crystal	space group	case	experimental value	functional	remark	result
tetragonal Pt₅NiGeSi₂(1 0 0) surface	I4̄m2	film 5.8 angstroms in thickness	-	vdW-DF2	doubtful: it includes the strain energy of another functional's geometry	specific surface energy 0.96 J/m2
rhombohedral IrNiSi₄(112̄0) surface	R3̄m	film 7.8 angstroms in thickness	-	rev-vdW-DF2	-	workfunction 5.16 eV
orthorhombic ordered Ba₃Al₀.₅In₁.₅O₆	Amm2	-	-	PBEsol	doubtful: the cell and its end members may not have kept one structure	energy relative to the composition-weighted average of Ba₃In₂O₆ and Ba₃Al₂O₆ in their I4/mmm forms 4.712 meV per atom
monoclinic ordered Cd₀.₈Hg₀.₂S₀.₈Te₀.₂	Cm	-	-	PBEsol	-	mean atomic volume 26.4 Å³/atom
MgAgCu2	I-4m2	-	-	HSE06	-	density of states N(E) averaged over approximately EF ± 0.2 eV 0.241 states/eV per atom; mean carrier speed at the Fermi energy 14.25 10⁵ m/s
NbMo5	C2/m	neutral Mo-on-Nb antisite, 36-atom cell	-	r2SCAN+SOC	-	density of states N(E) averaged over approximately EF ± 0.4 eV 0.534 states/eV per atom
monoclinic ordered In₀.₈Al₀.₁Ga₀.₁P₀.₆Sb₀.₄	C2	-	-	HSE06	-	mean atomic volume 28.0 Å³/atom
palladium(II) chloride	-	V_Cl× defect in a sheet, supercell size: 36 atoms	-	PBEsol	-	E_vac − E_CBM 5.45 eV
trigonal ordered Mg₀.₅Cd₀.₂₅Hg₀.₂₅Te(112̄0) surface	P3m1	film 9.2 angstroms in thickness	-	HSE06	-	specific surface energy 0.22 J/m2
Ba2PbB6O12	R-3	La substituting for Ba, 1 in 4	-	r2SCAN	-	net spin magnetic moment per cell 1 μB; maximum spin magnetic moment on a single atom 0.188 μB
tetragonal Sc₂AgGa	P4/mmm	-	-	vdW-DF2	-	density of states N(E) averaged over approximately EF ± 0.4 eV 0.850 states/eV per atom
NpSi3	P4/mmm	neutral Si vacancy (site 2 of 2), 32-atom cell	-	MS1	-	density of states N(E) averaged over approximately EF ± 0.4 eV 1.210 states/eV per atom; spin polarization P close to the Fermi level 1.06 %; maximum spin magnetic moment on a single atom 2.704 μB
Zr3Pd2In	P4/mmm	-	-	r2SCAN+rVV10	-	mean atomic volume 19.5 Å³/atom
orthorhombic In₄N₂PSb	Amm2	Ru_Sb defect, 1-in-4 replacement	-	vdW-DF2	doubtful: it includes the strain energy of another functional's geometry	energy of substitution 0.49 eV
orthorhombic CsTl₂NbTe₂Se₂	Fmm2	-	-	PET-OMat-S (machine-learned potential)	-	mean atomic volume 38.6 Å³/atom
Ca3N2	P-3m1	(10-11) surface, 8.9 Å film	bulk Ca3N2 (α, anti-bixbyite, Ia-3): band gap = 1.55 eV	PBEsol	-	calculated band-gap energy 0.92 eV
hexagonal PdNiGe(101̄0) surface	P6̄2m	film 16.1 angstroms in thickness	-	HSE12s	-	calculated band-gap energy 0.00 eV
monoclinic Ru₅Rh₂Al₇	P2/m	Fe_Rh defect, 1-in-4 replacement	-	r2SCAN+rVV10	-	density of states N(E) averaged over approximately EF ± 0.4 eV 0.492 states/eV per atom; spin polarization P close to the Fermi level -5.22 %; net spin magnetic moment per cell 3.612 μB; maximum spin magnetic moment on a single atom 3.031 μB
orthorhombic ordered InAs₀.₂Sb₀.₈(0 1 0) surface	Imm2	film 11.4 angstroms in thickness	-	PET-OMat-S+D3(BJ) (machine-learned potential)	-	specific surface energy 0.56 J/m2
tetragonal BaPdCu₅P₂	P4/mmm	Se_P defect, 1-in-8 replacement	-	PBEsol	-	density of states N(E) averaged over approximately EF ± 0.4 eV 0.390 states/eV per atom
monoclinic MoV₃Se₈	Pm	Bᵢ× defect, supercell size: 24 atoms	-	r2SCAN	doubtful	density of states N(E) averaged over approximately EF ± 0.4 eV 0.344 states/eV per atom; spin polarization P close to the Fermi level -12.22 %; net spin magnetic moment per cell 2.51 μB; maximum spin magnetic moment on a single atom 1.285 μB
CaAl2O4	P21/m	V substituting for Ca, 1 in 4	-	r2SCAN+rVV10	-	net spin magnetic moment per cell 3 μB; maximum spin magnetic moment on a single atom 2.444 μB
trigonal Sr₃Ti₂RhO₉	P3̄m1	Fe_Ti defect, 1-in-6 replacement	-	r2SCAN	doubtful: the run may have ended in a false, metastable or unconverged electronic or spin state	cell parameter a 5.507 Å; cell parameter along the c axis 6.750 Å; mean distance between the dopant and its 6 nearest neighbours 1.866 Å; volume change per atom -0.991 %
trigonal CaLaAl₂Si₂	P3̄m1	Hf_Ca defect, 1-in-4 replacement	-	r2SCAN	-	cell parameter a 4.190 Å; cell parameter along the c axis 8.587 Å; mean distance between the dopant and its 12 nearest neighbours 3.124 Å; volume change per atom -4.252 %